First-principles data

Compound; Symmetry; Case; Method; Remark; Result
amorphous InGaZnO4 with 6.9 OH/nm²; -; "band of the bend of OH bonded to Ga (mixed with the bend of OH bonded to two Zn; the higher in wavenumber of 2 such; one mode per cell) at the reacting site before the step O-H* + O-AlMe2* → (O)2AlMe* + CH4 (earlier: AlMe3 monomer binds at O-H and loses Me as CH4), cell covering 1.2 square nanometres"; r²SCAN+rVV10; "not checked against measurements; one small patch, and a learned potential made the glass; noisy force constants"; infrared intensity per cell for polarization perpendicular to the surface 3.0 km/mol
beta-Si3N4; -; Os-for-Si substitution, charge -1, spin 1/2, about Cs symmetry, nucleus: Si with 4 N at 1.67 to 1.78 Å, 2.71 Å from the atom with the most spin; r²SCAN on HSE06 geometries; -; spin density integrated over the atom's Voronoi cell 0.003 electrons
clean (001)-oriented C54 TiSi2 surface; -; "surface Ti atom (bonded to 7 Si, and to N and Ti of the adsorbate; 0.2 Å above the adsorbate-free surface's top heavy atom) beside reacted Ti(NEtMe)4 (split into C9H24N3Ti (on Si and Ti) and C3H8N (on Ti)), at a coverage of 0.64/nm²"; r²SCAN on r²SCAN+rVV10 geometries; "the thin slab distorts; the surface is metastable, as it has a lower form; other products may be lower"; "Bader effective charge of titanium in the ground state 1.44 e; Q_Bader of Ti (final state, incl. core-hole charge) 1.03 e"
bare NiSi(010), in the setting Pnma, whose b is the shortest axis; -; C atom (bonded to O and Co) of intact adsorbed CoCp(CO)2, coverage 0.89 per nm²; PBEsol ΔSCF on r²SCAN+rVV10 geometries; "its lab check passed, but had no case like this; the thin slab distorts; the surface is metastable, as it has a lower form; partly dissociated, with a bond stretched by over 18%"; E_B(C 1s) (E_F = 0, calibrated to one experimental line) 285.92 eV
inward migration of atomic boron at the (100) surface of rhodium; -; 1.7 B atoms/nm², from the lowest-energy site within 2.15 Å below the surface to the lowest-energy site at a depth of 2.15–4.3 Å; RPBE on rescaled rev-vdW-DF2 geometries; not checked against measurements; overall energy barrier without zero-point correction 1.79 eV
otherwise H-covered 3C-SiC(001)-2×1; -; reaction H(g) + CH3* → CH2* + H2(g) (abstraction by a radical) at a surface Si atom, H bonded to a neighbouring Si, A = 1.52 nm² per cell; r²SCAN+rVV10; -; "ZPE contribution to the saddle-point energy relative to the separated reactants -0.06 eV; zero-point energy correction to the reaction energy from the separated reactants to the separated products -0.09 eV"
hydroxylated monoclinic HfO2(-111), with 2.3 terminal OH and 2.3 bridging OH per nm²; -; "band of the bend of OH bonded to Hf and In (the lower in wavenumber of 2 such; one mode per cell) at the reacting site after the step O-H* + InMe3 → O-InMe2* + CH4, 1.3 nm² cell"; r²SCAN+rVV10; "noisy force constants; the product may have lower forms"; weight of the assigned motion in the band 75 %
hydrogen-terminated silicon (111) surface (one H per topmost atom) after replacing 2.6 hydrogen atoms per square nanometer with iodine; -; recoil ejection of SiI from the surface, whole SiI group kicked along the outward surface normal, 3 Si–Si bonds to the surface, group's Si atom 2.48 Å below the topmost atom, 1.15 nm² cell, 0 K; r²SCAN+rVV10 on r²SCAN geometries; the same calculation in r2SCAN missed its lab check on differences between elements' cohesive energies; neutral SiI removal energy at frozen geometry 6.62 eV
elementary step Si3H8* → SiH3SiH2SiH2* + H* on the Si termination of Mo3Si(110) at 14.8 nm⁻² F precoverage; -; 1.35 nm² of surface per periodic cell; harmonic transition-state theory on r²SCAN+rVV10//rev-vdW-DF2; "the same calculation in rev-vdW-DF2 missed its lab check on clean surfaces' barriers; the layer has a lower arrangement that the search missed; the surface itself rearranges; counts from the reactant's rearranged layer; the top may be too high, as its layer is in a higher form than the reactant's; may include a further rebuilding of the surface; any barrier to entering the layer is left out"; log10 of the reactive sticking probability at 300 °C, assuming no blocking by the layer -5.6
low quartz (SiO2); -; S-for-O substitution next to a Sn-for-Si substitution, charge -1, spin 1/2, about C1 symmetry, nucleus: O with 1 Si at 1.58 Å and 1 Sn at 1.98 Å, 1.98 Å from the atom with the most spin; PBEsol on HSE06 geometries; -; "¹⁷O hyperfine coupling (A_xx + A_yy + A_zz)/3 -39.5 MHz; electron–nuclear dipolar coupling constant T for ¹⁷O (A∥ = A_iso + 2T) -5.80 MHz; nuclear quadrupole coupling constant of ¹⁷O -4.30 MHz; spin density integrated over the atom's Voronoi cell 0.039 electrons"
substitutional Al–Se vacancy complex, with Al at the W site, in freestanding monolayer 2H-WSe2; -; -; r²SCAN+rVV10+SOC; such values missed their lab check; "(-2/-1) defect level above the top of the valence band 1.76 eV; (-2/-1) defect level below the bottom of the conduction band -0.35 eV; (-1/-2) transition level referenced to vacuum -3.33 eV"
hexagonal TiB2; P6/mmm, No. 191; AlB2-type crystal, [1-100] shear loading on (0001), cell otherwise free to relax; r2SCAN; -; linear-elastic shear modulus 266 GPa
amorphous In-Zn oxide (In:Zn = 2:1); -; "O atom (bonded to 2 In and 2 Zn; 2.40 Å from the defect) at interstitial H (charge -1; as a hydroxyl; nearest metals Zn at 2.5 Å, Zn at 2.7 Å, In at 2.7 Å, In at 3.0 Å and In at 3.0 Å)"; r2SCAN; "not checked against measurements; a learned potential made the glass; the structure isn't a minimum in HSE06; it may ionize in a larger cell; metals trap two of the electrons, and in HSE06 such forms are almost never as stable as charge +1; includes a lasting rearrangement of the glass; without the cell's charged background, about 0.2 eV higher per unit of positive charge; with the core hole its sign may differ"; "O 1s XPS binding energy shift (initial-state approximation) referenced to the mean of all O sites in the defect-free film -0.14 eV; O 1s binding energy shift without final-state effects, relative to the same atom in the absence of the defect 0.02 eV"
the reaction Al(N(CH3)3)* → Al* + N(CH3)3* on Al/Cu-terminated θ-CuAl2(101); -; -; harmonic transition-state theory on r²SCAN+rVV10//rev-vdW-DF2; the same calculation in rev-vdW-DF2 missed its lab check on barriers; "decadic logarithm of the forward rate coefficient in s⁻¹ at 200 °C 4.5; decadic logarithm of the forward rate coefficient in s⁻¹ at 300 °C 6.0; decadic logarithm of the forward rate coefficient in s⁻¹ at 400 °C 7.1; log10 of the site-normalized backward rate constant in s⁻¹ at unit coverages, 300 °C 6.7"
amorphous In-Ga-Zn oxide (In:Ga:Zn = 5:1:6); -; "O atom (bonded to 1 In, 1 Ga and 1 Zn; 2.74 Å from the defect) at an O vacancy holding one H (charge -1; as H on metal; the missing O was bonded to 4 Zn; nearest metals Zn at 1.8 Å, Zn at 1.9 Å, Zn at 2.1 Å, Zn at 2.1 Å and Ga at 3.5 Å)"; HSE06 on r²SCAN geometries; "such values missed their lab check; a learned potential made the glass; it may ionize in a larger cell; metals trap two of the electrons, and in HSE06 such forms are almost never as stable as charge +1"; NQCC C_Q for ¹⁷O 4.22 MHz
bare ZrN(100); -; "etch step *NH + HF(g) → F (on 1 Zr) + *NH-H (HF splitting its H-F bond; once the site has reacted with 1 HF), 1.36 nm² cell"; rev-vdW-DF2//r²SCAN+rVV10; "not checked against measurements; a barrierless path may exist"; "energy barrier from the adsorbed state 0.94 eV; saddle-point energy relative to the separated reactants -0.25 eV; reverse activation energy 1.63 eV"